Calculated properties

| Compound | Case | Functional | Remark | Result |
|---|---|---|---|---|
| Ga vacancy near the interface of Al2O3 on GaN(0001) | interface 2: N-polar GaN(000-1) against Al2O3, site 4.2 Å into GaN with 4 N neighbours | hybrid DFT (HSE06) | one site in one model; this method missed its lab check | trap energy E_T − E_V for the 0/-1 transition, with respect to the GaN valence band 1.43 eV; energy from the 0/-1 defect transition level up to the GaN CBM 1.78 eV; defect level (0/-1) above E_V of a-Al2O3 2.91 eV; trap depth below the conduction band of amorphous Al2O3, 0/-1 transition 2.53 eV; trap energy E_T − E_V for the -1/-2 transition, with respect to the GaN valence band 1.80 eV; energy from the -1/-2 defect transition level up to the GaN CBM 1.41 eV |
| near-interface O vacancy in SiO2/GaN(1-100) | distance to interface 2 = 5.4 Å, in a-SiO2, Si coordination number 2 | hybrid DFT (HSE06) | one site in one model; this method missed its lab check | trap energy E_T − E_V for the +2/0 transition, with respect to the GaN valence band 0.69 eV; energy from the +2/0 defect transition level up to the GaN CBM 2.53 eV; defect level (+2/0) above E_V of a-SiO2 1.78 eV; trap depth below the conduction band of amorphous SiO2, +2/0 transition 5.69 eV |
| an N dangling bond (backed by two Si) near the interface of Si3N4 on the polar faces of GaN | 3.3 Å into the amorphous Si3N4 from interface 1, the Ga face, (0001), of GaN against Si3N4 | HISS | one site in one model; one charge is only metastable; the glass itself may hold the carrier; the same calculation in HSE06 missed its lab check | trap energy E_T − E_V for the +1/0 transition, with respect to the GaN valence band 0.32 eV |